According to r2SCAN, Gd$_3$AuO$_6$ (P$\bar{1}$) has a free path beyond which half of the heat is carried at 300 K by the Boltzmann equation in r2SCAN of 112.5 nm and a share of the heat-carrying phonons' scattering that is by four-phonon collisions at 300 K by the Boltzmann equation in r2SCAN of 6.8 %.
According to r2SCAN, MgHf$_4$O$_9$ (C2/m) has a free path beyond which half of the heat is carried at 300 K by the Boltzmann equation in r2SCAN of 25.8 nm, a mean lattice thermal conductivity with one isotope of each element at 300 K by the Boltzmann equation in r2SCAN of 6.29 W/(m K) and a share of the heat-carrying phonons' scattering that is by four-phonon collisions at 300 K by the Boltzmann equation in r2SCAN of 5.7 %.
At the vdW-DF3-opt2 level, Mg2Al2Se4S (P-3m1) shows a volume of 22.6 Å³ per atom.
According to HSE06, Rb2B2Se7 (C2/c) has a computed least direct gap of 2.90 eV and a computed band gap with spin-orbit coupling of 2.80 eV.
At the r2SCAN+rVV10 level, the (10-14) surface of 3R-CaSi2 (R-3m) shows a work function of 3.32 eV.
According to r2SCAN, the (111) surface of Hf6In2N (Fm-3m) has a work function of 4.38 eV.
At the r2SCAN, intrinsic part, bands filled at 300 K level, IrTe2 (C2/m) shows a spin Hall conductivity in r2SCAN with the spin along its own flow of 46 ħ/e S/cm and a spin Hall conductivity in r2SCAN of 50 ħ/e S/cm.
According to PBEsol+DMFT at 600 K with a fixed double counting, CoRu (Pmma) (double counting: fixed, bands: pbesol, kelvin: 600) (remark: with mostly assumed scattering) has a paramagnet's power factor at 600 K by DMFT of 2.7 μW/(cm K²) and a paramagnet's electronic thermal conductivity at 600 K by DMFT of 58.2 W/(m K).
At the HSE06 level, Tl2Cd2TeO6 (C2/m) shows a magnetic moment of 0.00 μB per atom.
According to r2SCAN, Na$_4$Au$_3$Al (I4/mcm) has a shear modulus of 15 GPa and a Young's modulus of 40 GPa.
At the PBE0 level, Ba$_2$HfO$_4$ (I4/mmm) shows an electronic permittivity of 3.86, a lowest optical vibration at Γ of 83 cm⁻¹ and a highest vibration at Γ, with the longitudinal shift of 645 cm⁻¹.
At the HSE06 level, ordered Ga$_{0.75}$Al$_{0.25}$P (I$\bar{4}$2m) shows a computed band gap of 2.28 eV.
At the Boltzmann equation in r2SCAN+U level, fluorite ceric oxide shows a share of the lattice thermal conductivity that is tunnelling between modes at 300 K by the Boltzmann equation in r2SCAN+U of 3.71 %, a ratio of the best direction's lattice thermal conductivity to the worst's at 300 K by the Boltzmann equation in r2SCAN+U of 1.00, a lattice thermal conductivity in its worst direction at 300 K by the Boltzmann equation in r2SCAN+U of 13.94 W/(m K), a mean width of the phonons, as a share of their frequency, at 300 K by the Boltzmann equation in r2SCAN+U of 2.23 % and a mean lattice thermal conductivity in r2SCAN+U at 300 K of 13.9 W/(m K). Experimentally, it has a thermal conductivity of 12.1 W/(m K) (ceramic, 99+% pure, density 7.0 g/cm3).
At the r2SCAN+rVV10 level, Sr3GeO (Pnma) shows a magnetic moment of 0.00 μB per atom.
At the r2SCAN level, Mn4RuGe (Cmmm) shows a magnetic moment of 0.00 μB per atom.
According to r2SCAN+rVV10, AgSn4Se8 (R-3m) has a magnetic moment of 0.00 μB per atom.